Formula	Symmetry	Method	Result
Cs₂TiF₂Br₄	C2/m	PBEsol	E_f -2.25 eV/atom
Ba₄IrO₆	R-3c	LDA	largest atomic spin magnetic moment 0.494 Bohr magnetons